formula & symmetry & system & functional & remark & electron effective mass [electron masses] \\
\hline
YAlGaN3 & Cc & - & PBEsol & - & 0.63 \\
orthorhombic Cd1 O4 Sn1 Zn1 & Imma & - & PBEsol & doubtful: the gap is so narrow that the bands may be inverted & 0.16 \\
monoclinic ordered W$_{0.5}$Mo$_{0.5}$SSe & Cm & nanosheet, 1-layer & PBEsol & doubtful & 0.53 \\
monoclinic Bi1 Sb1 Te3 & C2/m & nanosheet, 1-layer & r²SCAN+D3(BJ) & - & 0.11 \\
monoclinic Bi1 Br3 & C2/m & nanosheet, thickness of 2 layers & r²SCAN+D3(BJ) & - & 0.52 \\
tetragonal O2 Pb1 Zn1 & P4mm & - & LDA & doubtful: it relaxed to a cell whose proportions differ from the given one's by over 8% & 0.58 \\
tetragonal Ag1 Br2 Cl4 Cs2 In1 & I4/mmm & - & RPBE & - & 0.27 \\
YLuV2O8 & I-4m2 & - & PBE & - & 1.19 \\
triclinic ordered PbAl$_{0.5}$Ga$_{1.5}$O$_{4}$ & P1 & - & LDA & doubtful & 1.09 \\
rhombohedral Bi1 S1 Sb1 Te2 & R3m & - & LDA+SOC & doubtful: the gap is so narrow that the bands may be inverted & 0.07 \\
triclinic F12 Mn1 Sb2 & P$\bar{1}$ & nanosheet, 1-layer & rVV10 & - & 0.87 \\
orthorhombic ordered W$_{0.5}$Mo$_{0.5}$Te$_{2}$ & Pmma & nanosheet, 1-layer & rSCAN & - & 0.46 \\
ZrTiSn2S8 & P2 & - & PBE+D3(BJ) & doubtful: the gap is so narrow that the bands may be inverted & 0.69 \\
Zn2SnSiN4 & Pc & - & PBE & - & 0.19 \\
litharge (PbO) & - & nanosheet, thickness of 2 layers & LDA & - & 0.48 \\
ordered W$_{0.5}$Mo$_{0.5}$SeTe & - & nanosheet & revPBE & - & 0.47 \\
Zn3CdTe3Se & R3m & - & PBEsol & - & 0.08 \\
orthorhombic Bi1 O4 Sc3 Se2 & Amm2 & - & PBEsol & - & 0.80 \\
monoclinic Al1 O3 Sc1 & C2/m & - & BLYP & doubtful & 1.50 \\
rhombohedral La6 Lu1 O12 Y1 & R$\bar{3}$ & - & PBE & - & 0.59 \\
monoclinic ordered SnSe$_{0.25}$S$_{0.75}$ & Pm & nanosheet, thickness of 2 layers & PBE & - & 0.18 \\
rhombohedral ordered Zn$_{0.5}$Cd$_{0.5}$SnO$_{3}$ & R3 & - & PBE & - & 0.16 \\
monoclinic Ga1 In1 N12 Sc4 Y6 & C2/m & - & PBEsol & - & 0.22 \\
Ta2Se5 & Pmmn & - & PBE+D3(BJ) & - & 0.52 \\